Rb2CdSnTe4 (I-42m)
functional: r2SCAN meta-GGA
atomic volume: 37.4 A^3/atom

titanium tin oxide (TiSnO4) (I-4m2)
functional: HSE06 hybrid DFT
remark: doubtful: it includes the strain energy of another functional's geometry
formation enthalpy: -2.42 eV atom⁻¹